Calculated properties

crystal, space group, theory, remark, formation energy [eV per atom], experiment
V2Mn3CoSi2, R3m, HSE06, doubtful: it includes the strain energy of another functional's geometry, 0.0, -
Sr2Ga3, Fdd2, r²SCAN, -, -0.5, -
CsNaPbF6, P312, r2SCAN+rVV10, doubtful: it includes the strain energy of another functional's geometry, -2.6, -
orthorhombic AuCu₂Sn, "Amm2, #38", SCAN, doubtful: it includes the strain energy of another functional's geometry, 0.0, -
triclinic BiNbO₄, "P-1, #2", HSE06, doubtful: it includes the strain energy of another functional's geometry, -2.2, -
cubic Y2O3, Ia-3, optPBE-vdW, doubtful: it includes the strain energy of another functional's geometry, -3.9, "formation enthalpy -1905.4 kJ/mol (α, 298 K)"
rhombohedral Fe₂Co₃Ni₂, "R3m, #160", optPBE-vdW, doubtful: it includes the strain energy of another functional's geometry, 0.0, -
tetragonal TaPt, "P4/mmm, #123", BEEF-vdW, doubtful: it includes the strain energy of another functional's geometry, -0.6, -
tetragonal Cu₅Al₂Si, "I4/mmm, #139", r²SCAN, -, -0.1, -
CsInBr3, P-1, PBEsol, -, -1.4, -
monoclinic CsRb₄F₅, "C2/m, #12", HSE06, -, -2.7, -
tetragonal ScTi₄Ir₅, "P4/mmm, #123", r²SCAN, -, -1.0, -
tetragonal FeNi₄Zn₃, "P4/mmm, #123", SevenNet-0 (machine-learned potential), -, -0.2, -
rhombohedral Zr₅Ti₂N₇, "R-3m, #166", r²SCAN, -, -1.9, -
orthorhombic Cr₃Pt₂Au₃, "Cmmm, #65", HSE06, not the ground state, -0.2, -
monoclinic Pb₄HgSe₅, "C2/m, #12", PBEsol, -, -0.4, -